{"compound": "N at the Σ5 (310)[001] symmetric tilt grain boundary in bcc Mo", "system": "1.27 solute atoms/nm²", "method": "GGA-PBEsol", "remark": "the same calculation in r2SCAN missed its lab check", "segregation energy from its most stable site in bulk Mo (negative if bound) (most stable site) [eV]": -1.90}